Within hybrid DFT (HSE06), the (100) Ga5N2P2As surface [#44] (5.5 Å thick) is found to have a ⟨dNN⟩ of 2.136 Å, a slab thickness d between the centres of the outermost atoms of 4.467 Å and a shortest nearest-neighbor distance of 1.945 Å.

Within hybrid DFT (HSE06), a neutral Zr-on-Rh antisite defect (Zr_{Rh}) in Zr-Mo-Rh compound Zr2MoRh [#123] (vs. pure elements, 32 atoms/cell) (remark: doubtful: it includes the strain energy of another functional's geometry) is found to have an energy of formation of 2.6 eV.

Within DFT (r2SCAN), a Zn-on-Co substitution (Zn_{Co}) (next to 4 Al and 4 Hf) in Hf-Co-Al compound HfCo3Al2 [#164] (1 of 18 replaced) (remark: doubtful) is found to have a density of states within about 0.4 eV of the Fermi energy of 0.361 states/eV per atom, a spin polarization near EF of 30.20 %, a total magnetization of the cell of 6.229 μ_B and a highest spin moment of any atom of 1.091 μ_B.

A neutral Ga vacancy in Sc5Ga2Te [Fmmm] (32-atom cell) was studied in DFT (LDA), where its density of states within about 0.4 eV of the Fermi energy equals 1.221 states/eV per atom.

Within DFT (PBEsol), the (001) surface of K2NiF4 [I4/mmm] (6.5 Å film) (remark: not the ground state) is found to have a highest spin moment of any atom of 1.645 μ_B.

Within hybrid DFT (HSE06), Zr4Rh4Sb3As [#215] is found to have a mass density of 8.429 g/cm3, a ⟨dNN⟩ of 2.678 Å, a cell length a of 6.212 Å, an average bond length from Sb to its 4 closest atoms of 2.702 Å and an average bond length from As to its 4 closest atoms of 2.655 Å.

As substituting for Te (site 1 of 2) in Sn2S3Te [P1] (1 in 4) was studied in r2SCAN+D3(BJ), where its density of states within about 0.4 eV of the Fermi energy equals 0.127 states/eV per atom.

A Pt-on-Pd substitution (Pt_{Pd}) in Pd-Cu-Zn compound PdCuZn2 [#123] (1 of 8 replaced) was studied in DFT (PBEsol), where its density of states within about 0.4 eV of the Fermi energy equals 0.315 states/eV per atom.

Within DFT (r2SCAN), S substituting for N (site 2 of 4) in Hf3Zr5N8 [P-1] (1 in 16) is found to have a density of states within about 0.4 eV of the Fermi energy of 0.290 states/eV per atom.

Within hybrid DFT (HSE06), a Ga-on-Zn substitution (Ga_{Zn}) in Rb2ZnPo2 [#72] (1 of 6 replaced) is found to have a calculated widest band gap in the vicinity of the Fermi level of 1.201 eV, a calculated E_LUMO − E_HOMO of 0.395 eV, a total magnetization of the cell of 1 μ_B and a highest spin moment of any atom of 0.187 μ_B.

Within hybrid DFT (HSE06), the (010) surface of Ti3VC2N2 [Cm] (5.9 Å film) is found to have an electron work function of 3.7 eV.

Within BEEF-vdW, Cd3ZnSTe3 [#38] is found to have a V/N of 33 Å3/atom.

the Zr-Ni-Bi compound ZrNiBi [#216] was studied in DFT (r2SCAN), where its V/N equals 20 Å3/atom.

Within HSE06+D3(BJ), Sn6Se11S [#8] is found to have a calculated Eg of 1.4 eV.

Within hybrid DFT (HSE06), a neutral Pd interstitial in Y3PdZn3Si2 [P31m] (27-atom cell, from the pure elements) (remark: doubtful: it includes the strain energy of another functional's geometry) is found to have an energy of formation of 1.2 eV.

Within DFT (LDA), the (11-20) B4PAsSb2 surface [#160] (3.5 Å thick) is found to have an E_vac − E_CBM of 4.2 eV.